First-principles data

At the HSE level, interstitial H in amorphous In-Ga-Zn oxide (In:Ga:Zn = 2:3:1) (Fermi level at the conduction band minimum, against ½H2) (remark: a learned potential made the glass; the activation energy is too high, to judge by measurements) shows a standard deviation among samples of the sum E_f(most stable site) + long-range Em, charge +1 of 0.13 eV.
At the HISS level, H interstitial in 3:1:2 (In:Ga:Zn) amorphous In-Ga-Zn oxide (EF at the CBM, referenced to ½H2) (remark: a learned potential made the glass; the activation energy is too high, to judge by measurements) shows a standard deviation among samples of the sum E_f(most stable site) + long-range Em, charge +1 of 0.14 eV.
According to r²SCAN, oxygen vacancy in amorphous gallium–zinc oxide (Ga:Zn atomic ratio 5:1) (EF at the CBM, referenced to ½O2) (remark: a learned potential made the glass; not checked against measurements) has a standard deviation among samples of the sum E_f(most stable site) + long-range Em, charge +2 of 0.23 eV.
At the HISS level, vacant O site in amorphous In–Ga–Zn oxide (In:Ga:Zn = 4:1:1) (EF at the CBM, referenced to ½O2) (remark: a learned potential made the glass; not checked against measurements) shows a standard deviation among samples of the sum E_f(most stable site) + long-range Em, charge +2 of 0.33 eV.
According to HSE06 (relaxed in HSE06), vacant O site in amorphous In–Ga–Zn oxide (In:Ga:Zn = 2:1:3) (EF at the CBM, referenced to ½O2) (remark: a learned potential made the glass; not checked against measurements) has a standard deviation among samples of the sum E_f(most stable site) + long-range Em, charge +2 of 0.34 eV.
According to HISS, interstitial H in amorphous InGaZnO4 of low density (4.75 g/cm³) (Fermi level at the conduction band minimum, against ½H2) (remark: a learned potential made the glass; the activation energy is too high, to judge by measurements) has a standard deviation among samples of the sum E_f(most stable site) + long-range Em, charge +1 of 0.10 eV.
According to HSE, H interstitial in amorphous In-Zn-O (In:Zn = 2:1) (EF at the CBM, referenced to ½H2) (remark: a learned potential made the glass; the activation energy is too high, to judge by measurements) has a standard deviation among samples of the sum E_f(most stable site) + long-range Em, charge +1 of 0.07 eV.
According to HSE, H interstitial in amorphous In-Ga-O (In:Ga = 1:1) (EF at the CBM, referenced to ½H2) (remark: a learned potential made the glass; the activation energy is too high, to judge by measurements) has a standard deviation among samples of the sum E_f(most stable site) + long-range Em, charge +1 of 0.10 eV.